Calculated properties

## SiCl4 adsorbed on the clean β-Si3N4(10-10) surface, 0.76 intact molecules per nm²
RPA@PBEsol//r2SCAN+rVV10 results
remark: not checked against measurements; at best metastable, as a reacted form is lower in r2SCAN+rVV10
adsorption energy (negative if bound): -0.61 eV